Computed values

In2AlF5 in C2/c by r2SCAN+rVV10 → rigidity modulus 15.9 GPa, tensile modulus 39.6 GPa, negative ratio of transverse to axial strain 0.25, mass density 4.88 g cm⁻³, K 24.0 GPa, universal anisotropic index 3.3
copper magnesium vanadium oxide (CuMg₂V₂O₈) in P2₁/c by r²SCAN → rigidity modulus 59.0 GPa, tensile modulus 152 GPa, negative ratio of transverse to axial strain 0.28, mass density 3.97 g cm⁻³, K 114 GPa, universal anisotropic index 0.18
MgCdGe₂As₄ in I4̄ by r2SCAN+rVV10 → rigidity modulus 29.8 GPa, tensile modulus 77.2 GPa, negative ratio of transverse to axial strain 0.29, mass density 4.90 g cm⁻³, K 62.4 GPa, universal anisotropic index 0.77
intermetallic Sc₃Mg₁₃ in Amm2 by r²SCAN → rigidity modulus 19.8 GPa, tensile modulus 51.6 GPa, negative ratio of transverse to axial strain 0.30, mass density 2.05 g cm⁻³, K 43.5 GPa, universal anisotropic index 6.8